| Crystal | System | Method | Remark | Maxwellian electron-impact ionization rate coefficient at Te = 2 eV [m³/s] | Maxwellian electron-impact ionization rate coefficient at Te = 3 eV [m³/s] | Maxwellian electron-impact ionization rate coefficient at Te = 5 eV [m³/s] | Maxwellian electron-impact ionization rate coefficient at Te = 10 eV [m³/s] |
|---|---|---|---|---|---|---|---|
| gaseous SbMe2(NCO) | name: (isocyanato)dimethylantimony | binary-encounter-Bethe (BEB) theory on G0W0 levels//ωB97X-D3(BJ) | not checked against measurements | 4.1e-16 | 3.2e-15 | 2.1e-14 | 1.1e-13 |